PtAg, (10-11) film, about 9 Å thick ({20-21} on the underlying hexagonal axes) by BEEF-vdW => vacuum work function 4.87 eV
CsMg4As3 (P4/mmm), neutral Cs vacancy, 32-atom cell, from the pure elements by HSE06 (remark: doubtful: it includes the strain energy of another functional's geometry) => formation energy 3.35 eV
Ba2IrAuGe(1 1 0) slab (No. 129), 4.3 Å thick by r2SCAN (remark: doubtful) => vacuum work function 2.96 eV
ordered InTe0.125S0.25Se0.625 (No. 6) by MACE-MPA-0+D3(BJ) (machine-learned potential) => G_Hill 13.66 GPa, aggregate Young's modulus Y (VRH) 34.67 GPa, νH 0.269